With DD-PBE0 on HSE06 geometries, we obtain for the (Au_Si + Te_Si) complex in silicon (charge 0, spin 1/2, about Cs symmetry, nucleus: Te with 3 Si at 2.56 to 2.57 Å and 1 Au at 2.75 Å, part of the defect, 2.75 Å from the atom with the most spin) (remark: the isotropic part lacks core polarization) an isotropic hyperfine constant a_iso of tellurium-125 of 58.4 MHz and an anisotropic ¹²⁵Te hyperfine constant b (A∥ = a + 2b) of 2.24 MHz.